Task: estimate the r2SCAN+rVV10 result for a ferroelectric Pca2_1 HfO2(001) film sandwiched between W(110) electrodes under short-circuit conditions (8 cation planes thick, bcc W strained to fit the film, abrupt single-domain model, polarization counted from cubic fluorite, with 1 O removed for each outermost cation at its top interface, polarized toward the top interface, planes counted from the interface that the polarization points away from) (remark: not checked against measurements).
Answer: polar cation–anion off-centring along the film normal in cation layer 2 0.23 angstrom, polar cation–anion off-centring along the film normal in cation layer 3 0.25 angstrom, polar cation–anion off-centring along the film normal in cation layer 4 0.25 angstrom, polar cation–anion off-centring along the film normal in cation layer 5 0.25 angstrom, polar cation–anion off-centring along the film normal in cation layer 6 0.24 angstrom and polar cation–anion off-centring along the film normal in cation layer 7 0.23 angstrom

Task: estimate the r2SCAN+rVV10 result for a short-circuited TiN(111)/Hf0.5Zr0.5O2(001)/TiN(111) capacitor with a polar Pca2_1 film and Ti-terminated electrodes (8 cation planes thick, ordered alloy, rock-salt TiN strained to fit the film, abrupt single-domain model, polarization counted from cubic fluorite, with Mo in place of the metal of the electrode's first plane at its top interface, polarized toward the top interface, planes counted from the interface that the polarization points away from) (remark: not checked against measurements).
Answer: polar cation–anion off-centring along the film normal in cation layer 2 0.31 angstrom, polar cation–anion off-centring along the film normal in cation layer 3 0.32 angstrom, polar cation–anion off-centring along the film normal in cation layer 4 0.33 angstrom, polar cation–anion off-centring along the film normal in cation layer 5 0.33 angstrom, polar cation–anion off-centring along the film normal in cation layer 6 0.34 angstrom and polar cation–anion off-centring along the film normal in cation layer 7 0.34 angstrom